| compound | space group | system | method | remark | result |
|---|---|---|---|---|---|
| orthorhombic ordered Cs1.5Rb0.5CdSnTe4 | P222, orthorhombic | - | LDA | doubtful: it includes the strain energy of another functional's geometry | mixing energy relative to Rb2CdSnTe4 and Cs2CdSnTe4 in the I-42m structure 2.019 meV atom⁻¹ |
| rhombohedral Al3VZr2 | R-3m, rhombohedral | neutral antisite Zr on the vanadium sublattice (Zr_V), 24-atom simulation cell | PBEsol | - | density of states within about 0.4 eV of the Fermi energy 0.861 states/eV per atom |
| InSiTe3 | - | 2D sheet | vdW-DF3-opt2 | - | electron affinity 4.6 eV |
| cubic PdPtHfSc | F-43m, cubic | neutral Pt monovacancy (VPt), 32-atom simulation cell | optB86b-vdW | - | density of states within about 0.4 eV of the Fermi energy 0.890 states/eV per atom |
| monoclinic Bi3ScSe4TeS | Cm, monoclinic | - | LDA | doubtful: it includes the strain energy of another functional's geometry | mixing energy relative to Bi4Se4TeS and Sc4Se4TeS in the C2/m structure 5.112 meV atom⁻¹ |
| TaPtS2Se2 | Cm | - | r²SCAN+D3(BJ) | - | formation enthalpy -0.7 eV/atom |
| Li3IrO4 | P-1 | - | GAM | - | maximum site-projected spin moment 1.058 μB |
| Ag2CdGeSeTe3 | Cm | (010) surface, 13.3 Å film | r2SCAN | - | surface energy γ 0.4 J/m2 |
| ScAuCuGa | F-43m | (110) surface, 6.7 Å film | r2SCAN | - | electron work function 4.1 eV |
| tetragonal SnAg4Se5(001) slab | I4/m, tetragonal | t_film = 8.2 Å | BEEF-vdW | - | electron work function 5.2 eV |
| D024 TiPt3 | P63/mmc | Ag substituting for Ti (site 1 of 2), 1 in 8 | BEEF-vdW | - | density of states within about 0.4 eV of the Fermi energy 0.595 states/eV per atom |
| tetragonal Ni2PdPtFe2(110) slab | P4/mmm, tetragonal | t_film = 3.7 Å | r²SCAN+rVV10 | - | density of states within about 0.2 eV of the Fermi energy 0.917 states/eV per atom; maximum site-projected spin moment 3.319 μB |